First-principles data

loss of one H atom from adsorbed CH3CH(CH3)OH to the Ir(111) surface, leaving CH3CH(CH2)OH* and H*, at a fluorine precoverage of 11.6 atoms per nm², supercell area of 1.03 nm² by r²SCAN+rVV10//rev-vdW-DF2 (remark: the same calculation in rev-vdW-DF2 missed its lab check on clean surfaces' barriers) => intrinsic activation energy of the surface step, from the adsorbed reactant 0.45 eV, E_TS(covered) − E_TS(clean), both relative to the gas phase -1.76 eV
reaction SiCl2OCH(CH2N(CH3)2)(CH3)* → dmap* + SiCl2* on Ni/Si-terminated NiSi(010) (axes b < a < c), dmap: 1-dimethylamino-2-propoxide by RPBE//rev-vdW-DF2 (remark: the surface itself rearranges) => intrinsic activation energy of the surface step, from the adsorbed reactant 0.83 eV
the reaction cyclo[C(CH2CH3)CH2CH2CHCH]* → EtCpH* + H* on Ru(0001), EtCpH: 1-ethylcyclopentadiene by optB88-vdW//rev-vdW-DF2 (remark: the same calculation in rev-vdW-DF2 missed its lab check) => intrinsic activation energy of the surface step, from the adsorbed reactant 0.47 eV
the reaction SiHF* → SiH* + F* on Si-terminated C54-TiSi2(111) by rev-vdW-DF2 (remark: this method missed its lab check; the surface itself rearranges) => intrinsic activation energy of the surface step, from the adsorbed reactant 0.77 eV
reaction Rh(cod)(Cp)* → Rh(cyclo[CCHCHCHCH])(cod)* + H* on Rh(111) precovered with 10.2 H per nm², 1.57 nm² cell, cod: 1,5-cyclooctadiene by r²SCAN+rVV10//rev-vdW-DF2 (remark: the same calculation in rev-vdW-DF2 missed its lab check on clean surfaces' barriers; the barrier may be too high, as the path starts above the reactants' lowest state; the slab's lower magnetic state isn't used) => intrinsic activation energy of the surface step, from the adsorbed reactant 0.45 eV, E_TS(covered) − E_TS(clean), both relative to the gas phase 0.07 eV
loss of one Cl atom from adsorbed MoO2Cl2 to the Mo(110) surface, leaving MoO2Cl* and Cl*, at a boron precoverage of 23.2 atoms per nm², supercell area of 1.12 nm² by rev-vdW-DF2 (remark: this method missed its lab check on clean surfaces' barriers) => intrinsic activation energy of the surface step, from the adsorbed reactant 0.48 eV, saddle-point energy with respect to the gaseous reactant -1.35 eV, E_TS(covered) − E_TS(clean), both relative to the gas phase 3.14 eV
decomposition of adsorbed SiICH2CHCH2 to adsorbed CH2CHCH2 and adsorbed SiI on Co/Si-terminated CoSi(100) by RPBE//rev-vdW-DF2 => intrinsic activation energy of the surface step, from the adsorbed reactant 1.01 eV
the reaction CH2CHCHCH2* → CH2CHCHCH* + H* on Si-terminated tetragonal MoSi2(112) by RPBE//rev-vdW-DF2 => intrinsic activation energy of the surface step, from the adsorbed reactant 1.78 eV, saddle-point energy with respect to the gaseous reactant 0.34 eV
MoO2(NH)* → MoO(NH)* + O* on the Mo/N-terminated β-Mo2N(001) surface by RPBE//rev-vdW-DF2 (remark: the saddle has no imaginary mode on a rigid slab) => intrinsic activation energy of the surface step, from the adsorbed reactant 0.94 eV